Simulation summary

r²SCAN+rVV10 gives a surface Ta atom (bonded to 5 N, and to Sn of the adsorbate; 0.7 Å below the adsorbate-free surface's top heavy atom) beside reacted Sn(NMe2)4 (split into C6H18N3Sn (on Ta) and C2H6N (on Ta)) on clean c-TaN(100) with a distorted structure (surface concentration Γ = 0.65 nm⁻²) (remark: the thin slab distorts; the surface is metastable, as it has a lower form; other products may be lower) a smallest bonded Ta–N distance of 2.17 Å, a maximum bond distance r_max(Ta–N) of 2.38 Å and a Ta–Sn(ads) bond length of 2.82 Å.